Calculations on CaZn2In in P4/mmm (on the lattice of CaAu2In) with GGA-PBEsol (remark: without LO-TO splitting) yield a highest zone-center phonon of 206 cm⁻¹.
Calculations on AlAs₂B₂P in Imm2 (at 10 GPa) with GGA-PBEsol (remark: without LO-TO splitting) yield a highest zone-center phonon of 779 cm⁻¹.
With GGA-PBEsol, we obtain for GaIn₂Zr in I4/mmm (remark: without LO-TO splitting) a highest zone-center phonon of 192 cm⁻¹.
Calculations on BaSSe₃Sr₅Te₂ in Cm (-1.6% uniaxial strain along [100]) with HSE (remark: without LO-TO splitting) yield a highest zone-center phonon of 190 cm⁻¹.